{"compound": "Br5 Ca1 In1 Zn1", "space_group": "C2/c, No. 15", "method": "r2SCAN+rVV10", "Zn 3d orbital occupancy per atom": 10, "mean energy of the filled zinc 3d states measured from the valence band edge [eV]": -6.27, "In 5s orbital occupancy per atom": 2.0, "mean energy of the filled indium 5s states measured from the valence band edge [eV]": -2.03, "In 5p orbital occupancy per atom": 0.8, "Br 4p orbital occupancy per atom": 5.6}
{"compound": "C6H3O2NCl2", "space_group": "P-1, No. 2", "method": "r2SCAN+rVV10", "N-site Vzz [×10²¹ V/m²]": -2.02, "quadrupole asymmetry parameter for nitrogen": 0.24, "N quadrupolar coupling magnitude [MHz]": 0.997, "frequency of the uppermost N NQR line [MHz]": 0.806}
{"compound": "Ir1 Ni14 Zn1", "space_group": "Amm2, No. 38", "method": "DFT (r2SCAN)", "ρλ product along the least favorable axis [×10⁻¹⁶ Ω m²]": 11.6, "transport spin polarization [%]": 48}
{"compound": "At1 Ba1 Co1 O6", "space_group": "P312, No. 149", "method": "r2SCAN+U", "Co quadrupolar coupling magnitude [MHz]": 15.9, "frequency of the uppermost Co NQR line [MHz]": 3.40, "At-site Vzz [×10²¹ V/m²]": 10.6, "quadrupole asymmetry parameter for astatine": 0.00, "O-site Vzz [×10²¹ V/m²]": 12.6, "quadrupole asymmetry parameter for oxygen": 0.82}